Task: estimate the r2SCAN with HSE06 band edges result for an interstitial Li atom in zinc monoxide (#186) (under the most favorable growth conditions for the defect).
Answer: E_f(q = +1, E_F = E_VBM) -1.73 eV and E_f(q = 0, E_F = E_VBM) 0.68 eV

Task: estimate the r2SCAN+U result for Ca₃Mn₂O₆(001) surface (#139) (O-terminated, with Ca beneath).
Answer: specific surface energy 1.11 J/m²

Task: estimate the r2SCAN+rVV10 with HSE06 band edges result for Te vacancy in pyrite-type MgTe2 (Pa-3) (in the growth that favours it most).
Answer: defect formation energy at mid-gap 1.28 eV

Task: estimate the hybrid DFT (HSE06) result for BaAuSeF(110) surface (#67) (terminated by a half layer of Au, with BaSeF beneath, from the bulk band edges).
Answer: electron affinity 2.17 eV